Task: estimate the DFT-r2SCAN result for Ba₂HoBiO₆ [R3̄].
Answer: cell volume per atom 15.8 A^3/atom

Q: What does DFT-PBEsol give for SrTh₂N₂F₄ [I4/mmm] (temperature: 300)?
A: The proportion of heat-carrying phonon scattering caused by 4-phonon interactions at room temperature (Peierls-Boltzmann equation, DFT-PBEsol) is 8 % and the MFP above which phonons contribute half of κ_L at room temperature from the Boltzmann transport equation with PBEsol is 17.8 nm.